crystal	theory	computed largest E_g near the Fermi energy [eV]	computed E_LUMO − E_HOMO [eV]
novgorodovaite (CaCH2O3Cl)	vdW-DF-cx	3.572	3.572